At the GGA-PBEsol level, a Hf-on-Y substitution ($\mathrm{Hf_{Y}}$) in tetragonal barium yttrium tantalate (1/4 substitution) shows an energy of substitution of 1.0 eV. According to r²SCAN, an As-on-Sn substitution ($\mathrm{As_{Sn}}$) (next to 2 Si and 2 Sn) in Sn$_{2}$GeSi$_{11}$ (P1) (1/4 substitution) has an energy of substitution of -0.3 eV. According to HSE, Na substituting for Pb in PbSe2 (I4/mcm) (1 in 8) has an energy of substitution of -0.7 eV. According to GGA-PBEsol, Ag substituting for Cu in Pd4Cu (I4/mmm) (1 in 5) has an energy of substitution of 0.4 eV. At the HSE level, a K-on-Sr substitution ($\mathrm{K_{Sr}}$) in BaSrAl$_{4}$ (F$\bar{4}$3m) (1/4 substitution) shows an energy of substitution of 1.3 eV. At the rev-vdW-DF2 level, an As-on-S substitution ($\mathrm{As_{S}}$) (site 5 of 6) in ZrNbSnS$_{6}$ (P3m1) (1/24 substitution) shows an energy of substitution of 1.9 eV. According to GGA-PBEsol, Au substituting for Zn in LaZnSi (P-6m2) (1 in 8) has an energy of substitution of -0.6 eV. At the r²SCAN level, a W-on-Ta substitution ($\mathrm{W_{Ta}}$) in Ta$_{2}$Ni$_{3}$Zn (P6$_{3}$/mmc) (1/12 substitution) shows an energy of substitution of 0.6 eV. According to AM05, a Sb-on-Bi substitution ($\mathrm{Sb_{Bi}}$) (site 1 of 2) in Ca$_{2}$Bi$_{2}$O$_{7}$ (Imma) (1/8 substitution) (remark: doubtful: it includes the strain energy of another functional's geometry) has an energy of substitution of -2.4 eV. At the LDA level, a Sb-on-Sn substitution ($\mathrm{Sb_{Sn}}$) in ZrSnS$_{2}$Se$_{2}$ (P$\bar{3}$m1) (1/4 substitution) shows an energy of substitution of 1.0 eV. According to r2SCAN+SOC, an As-on-S substitution ($\mathrm{As_{S}}$) (next to 2 Sn and 1 Ta) in TaSn$_{3}$S$_{4}$Se$_{4}$ (P2/m) (1/8 substitution) (remark: doubtful: it includes the strain energy of another functional's geometry) has an energy of substitution of 1.5 eV. According to vdW-DF-cx, Ca substituting for Mg (next to 12 Mg) in Mg7Au (Fm-3m) (1 in 56) (remark: doubtful: it includes the strain energy of another functional's geometry) has an energy of substitution of 0.4 eV. At the r²SCAN level, a N-on-Se substitution ($\mathrm{N_{Se}}$) in Sc$_{2}$CuSe (P2$_{1}$/m) (1/8 substitution) shows an energy of substitution of 0.4 eV. According to GGA-PBEsol, a Pt-on-Au substitution ($\mathrm{Pt_{Au}}$) in AuCuIn$_{2}$Te$_{4}$ (I$\bar{4}$) (1/5 substitution) has an energy of substitution of 0.4 eV. At the GGA-PBEsol level, a vanadium-on-Sr substitution in tetragonal STO (1/8 substitution) shows an energy of substitution of 5.7 eV. According to PET-OMAD-S (machine-learned potential), a Zn-on-Cu substitution ($\mathrm{Zn_{Cu}}$) in MgCu$_{2}$SnSe$_{4}$ (Pmn2$_{1}$) (1/8 substitution) has an energy of substitution of -0.5 eV.